First-principles data

Calculations on a surface Ti atom (bonded to 6 O; 1.4 Å below the adsorbate-free surface's top heavy atom) beside intact adsorbed HfI4 on OH-terminated anatase TiO₂(001) (4.7 terminal OH nm⁻²) (at a coverage of 0.78/nm²) with r2SCAN+rVV10 (remark: the real surface's full reconstruction is left out) yield a shortest Ti-O bond distance of 1.77 Å and a maximum bond distance r_max(Ti–O) of 2.26 Å.